First-principles data

When anatase TiO2 with 1 Gd for Ti and 1 Ta for Ti in 16 formula units (lowest arrangement found, stress-free, space group P1) is calculated with HSE06 on r2SCAN+rVV10 geometries (remark: not checked against measurements; 4f levels left out), the calculated band gap is 3.69 eV. When the band of the Si-O stretch of OH bonded to Si (mixed with the motion of the slab's own bonds; bend of OH bonded to Si; the higher in wavenumber of 2 such; 6 modes per cell) at the reacting site after the step Hf-O-H* + ZrCl4 → Hf-O-ZrCl3* + HCl (earlier: HfCl4 binds at O-H and loses Cl as HCl, then H2O replaces the grafted group's Cl with OH, releasing HCl (three times)) on α-cristobalite SiO2(101) with 4.9 single silanols per nm² (1.6 nm² cell) is calculated with DFT-PBEsol (remark: the product may have lower forms), the mean length of the stretching bonds is 1.627 Å.